DFT results

compound  system  functional  remark  energy per atom relative to the bulk metal [eV]  binding energy per atom against free atoms (positive if bound) [eV]
a 3-atom Ta cluster on bare monoclinic HfO2(-111)  lowest form found, unreacted with the surface  PBEsol  the same calculation in r2SCAN+rVV10 missed its lab check  2.74  6.20
a 2-atom Rh cluster on Si(100)-(2×1), with one OH and one H on each dimer, and every OH on the same side of the row  lowest form found, including any reaction with the surface  r²SCAN+rVV10  this method missed its lab check; an atom lies within the surface; it reacts with the surface, and a lower structure may well be missing  0.66  5.13